Computed values

Y5As (R-3m)
functional: PBEsol
volume: 30.0 Å³ per atom

Sr3HfTiO7 (I4mm), +1.5% biaxial strain in the (110) plane
functional: PBE0
calculated smallest direct gap: 4.277 eV

ScB12 (Fm-3m), at 1.5 GPa
functional: PBEsol
density of states within about 0.4 eV of the Fermi level: 0.080 states/eV per atom

Ba2TeSe (P4/mmm)
functional: evGW0@r2SCAN
calculated smallest direct gap: 2.172 eV

C2N2 (Pbca), at 1 GPa
functional: RS-DDH
calculated band gap: 8.01 eV

TaPt4S6Se4 (P3m1)
functional: r2SCAN+rVV10
density of states within about 0.4 eV of the Fermi level: 0.190 states/eV per atom

BaSrAl4Ge4 (Cmmm), +4.5% shear strain between [100] and [001]
functional: PBEsol
remark: doubtful
energy relative to the unstrained cell: 2.904 meV/atom

MgLa2CrO6 (R-3), +1.6% biaxial strain in the (0001) plane
functional: r2SCAN+SOC
magnetic moment: 0.20 μB per atom